DFT results

Crystal	Space group	System	Functional	Remark	Result	experiment
TiGe3O8	C2/m	-	mBJ	-	electron band mass 1.65 m_0	-
AlRu	Pm-3m	on the lattice of ZrRu	DFT (PBE)	without LO-TO splitting	highest phonon wavenumber at q = 0 (without LO–TO splitting) 149 cm-1	-
ordered W<sub>0.75</sub>Mo<sub>0.25</sub>Se<sub>2</sub>	P-6m2, No. 187	-	rev-vdW-DF2	-	volume 20.6 A^3/atom	-
C15 ZrMn2	Fd-3m	spins ferromagnetic	DFT (PBE)	-	volume 14.4 A^3/atom	-
SiPdGe	P4/nmm, No. 129	-	DFT (PBE)	-	bulk resistivity × MFP, c direction 7.637 10⁻¹⁶ Ω m²	-
Mg<sub>3</sub>SeTe<sub>2</sub>	P3m1, No. 156	-	MACE-MPA-0 (machine-learned potential)	-	formation enthalpy -1.00 eV atom⁻¹	-
ruthenium cobalt silicide (RuCo<sub>3</sub>Si<sub>8</sub>)	C2/m, No. 12	at 3 GPa	DFT (PBEsol)	-	electronic density of states near the Fermi level (within about 0.4 eV) 0.395 states/eV per atom	-
Hf<sub>3</sub>GeO<sub>8</sub>	Cmmm, No. 65	at 12 GPa	HSE06@PBE	-	theoretical bandgap energy 3.03 eV	-
yttrium scandium gallium nitride (Y<sub>3</sub>Sc<sub>2</sub>GaN<sub>6</sub>)	Cm, No. 8	-	DFT (PBEsol)	-	theoretical smallest valence-to-conduction band gap at the same k-point 0.484 eV	-
potassium lanthanum titanium oxide (KLaTi<sub>2</sub>O<sub>6</sub>)	Amm2, No. 38	-	LAK	-	reciprocal of the direction-averaged inverse hole effective mass 1.281 m_0	-
rock-salt SnTe	Fm-3m, No. 225	(001)-plane biaxial strain: +2%	WC	-	theoretical bandgap energy 0.00 eV	unstrained SnTe (NaCl type, Fm-3m): band gap 0.3 eV
barium titanium tin oxide (Ba<sub>2</sub>TiSnO<sub>6</sub>)	Fm-3m, No. 225	-	DFT (PBEsol)	-	theoretical smallest valence-to-conduction band gap at the same k-point 3.033 eV	-